Calculated properties

Crystal  Symmetry  Functional  States at the Fermi level [per eV per atom]
Ni$_3$Co$_3$S$_8$  R$\bar{3}$m  r2SCAN  0.38